compound, theory, remark, result
elementary step CHC* + * → CH* + C* on W(110), harmonic transition-state theory on RPBE//rev-vdW-DF2, -, "log10 of the forward rate constant in s⁻¹ (200 °C) -0.5; log10 of the forward rate constant in s⁻¹ (300 °C) 2.0; log10 of the forward rate constant in s⁻¹ (400 °C) 3.7; log10 of the backward rate constant in s⁻¹ (300 °C, per site at unit coverages) 1.2"
the reaction CHNH* → CH* + NH* on Si-terminated tetragonal WSi2(112), harmonic transition-state theory on rev-vdW-DF2, this method missed its lab check on barriers; the surface itself rearranges, "log10 of the forward rate constant in s⁻¹ (200 °C) 4.4; log10 of the forward rate constant in s⁻¹ (300 °C) 5.9; log10 of the forward rate constant in s⁻¹ (400 °C) 6.9; log10 of the backward rate constant in s⁻¹ (300 °C, per site at unit coverages) -4.2"
scission of surface-bound CCHCHCCCO into surface-bound CCHCHCC and CO on Rh(211), harmonic transition-state theory on optB88-vdW//rev-vdW-DF2, the same calculation in rev-vdW-DF2 missed its lab check on barriers, "log10 of the forward rate constant in s⁻¹ (200 °C) 11.5; log10 of the forward rate constant in s⁻¹ (300 °C) 11.9; log10 of the forward rate constant in s⁻¹ (400 °C) 12.2; log10 of the backward rate constant in s⁻¹ (300 °C, per site at unit coverages) -0.1"
RuH(PF3)4(a) → Ru(PF3)4(a) + H(a) on the Ru(0001) facet, harmonic transition-state theory on rev-vdW-DF2, "this method missed its lab check on barriers; a bond is so stretched that an adsorbate may be little more than its pieces; the barrier may be too low, as DFT didn't follow the whole path", log10 of the forward rate constant in s⁻¹ (200 °C) 7.7; log10 of the forward rate constant in s⁻¹ (300 °C) 8.6; log10 of the forward rate constant in s⁻¹ (400 °C) 9.2